[LC-ωPBE-D3(BJ)/SMD//B3LYP-D4 with no outer waters and a literature proton hydration energy] one-electron reduction of aqueous [WO2Cl(OH)2(H2O)]⁻ to [WOCl(OH)4]²⁻ (remark: the same calculation in ωB97M-V/SMD missed its lab check; the method's mean absolute error on like measurements is 0.44 V): E° vs SHE = -1.19 V
[PBE0-D3(BJ)/SMD//B3LYP-D4 with no outer waters] aqueous half-reaction [GeCl(OH)3] + 2 H⁺ + 2 e⁻ ⇌ [GeCl(OH)(H2O)2] (remark: the same calculation in ωB97M-V/SMD missed its lab check; the method's mean absolute error on like measurements is 0.38 V): E° vs SHE = -0.25 V
[ωB97M-V/SMD//B3LYP-D4 with 12 explicit outer waters] aqueous redox couple [Co(C3H4N2)(H2O)5]³⁺/[Co(C3H4N2)(H2O)5]²⁺, written as [Co(C3H4N2)(H2O)5]³⁺ + e⁻ ⇌ [Co(C3H4N2)(H2O)5]²⁺, ligand, in any protonation state: imidazole (remark: the method's mean absolute error on like measurements is 0.19 V; a species may have a lower form): E° vs SHE = 1.46 V
[PBE0-D3(BJ)/SMD//B3LYP-D4 with 12 explicit outer waters] reduction [TeO2(OH)4]²⁻ + 2 H⁺ + 2 e⁻ = [TeO3]²⁻ + 3 H2O in aqueous solution (remark: the method's mean absolute error on like measurements is 0.19 V): E° vs SHE = 1.04 V